Calculated properties

* amorphous InGaZnO₄ with a low mass density of 5.53 g cm⁻³, O atom (bonded to 2 Ga and 1 Zn; 2.50 Å from the defect) at interstitial H (charge +1; as a hydroxyl; nearest metals In at 2.5 Å, Zn at 2.6 Å, Zn at 2.8 Å, Ga at 2.9 Å and Zn at 3.2 Å): HSE06 on r2SCAN geometries (remark: such values missed their lab check; a learned potential made the glass) nuclear quadrupole coupling constant C_Q of ¹⁷O 4.96 MHz